Q: What does DFT (LDA) give for kesterite ZnAg2SiSe4?
A: The hole mass (harmonic mean over directions) is 0.254 m_e.

Task: estimate the DFT-PBEsol result for SnGeSi4 in I-4m2 (-2.25% biaxial strain in the (001) plane, other dimensions held).
Answer: energy relative to the unstrained cell 13.81 meV/atom and mean in-plane stress, positive in tension -4.498 GPa